Simulation summary

Within r²SCAN+rVV10, the reaction Hf(OiPr)4 → Hf(OiPr)3* + OiPr* (Hf(OiPr)4 = tetraisopropoxohafnium) at a full inhibitor layer of acetic acid (bound by AcOH → C2H3O2* + ½ H2; 6.7 per nm²), less one molecule per cell, on clean Cu(111) (1.48 nm² cell) (remark: the inhibitors move aside, over an unknown barrier) is found to have a Bader charge of the reacting Cu atom at the transition state of 0.25 e, a Bader charge of the reacting Hf atom at the transition state of 2.71 e and a Bader charge of the reacting O atom at the transition state of -1.15 e.